crystal, space group, case, theory, remark, result
scheelite WCaO4, -, -, HISS, -, lowest optical phonon frequency at Γ (imaginary shown as negative) 85.91 cm^-1
Co3W, I4/mmm, -, PBEsol+SOC, -, density of states within about 0.4 eV of the Fermi energy 1.087 states/eV per atom; largest local spin magnetic moment μ_spin 0.900 Bohr magnetons; maximum absolute site-resolved orbital moment m_orb 0.064 Bohr magnetons
RhTeS2, C2/m, -, r2SCAN, without LO-TO splitting, maximum zone-center phonon frequency (no LO-TO splitting) 360 cm^-1
ScAsO4, P21/c, -, mTASK, -, CBM effective mass 0.56 mₑ
VGaBa2O6, Fm-3m, -, PBEsol, -, formation energy from the elements -2.62 eV/atom
ZnCuY2As2O2, P-4m2, (110) plane strained biaxially by +0.8%, vdW-DF3-opt2, -, density of states within about 0.2 eV of the Fermi energy 0.187 states/eV per atom
MgCdZn2S4, I-42m, -, PBEsol, -, CBM effective mass 0.18 mₑ
Ga2Co3MnW2, I4mm, -, PBEsol, -, density of states within about 0.4 eV of the Fermi energy 0.731 states/eV per atom; electron spin polarization in an energy window around EF -16.69 %; Hill shear modulus 105.4 GPa; E_VRH 275.1 GPa; max. Γ phonon freq. (computed cell) 289.3 cm^-1; largest local spin magnetic moment μ_spin 1.409 Bohr magnetons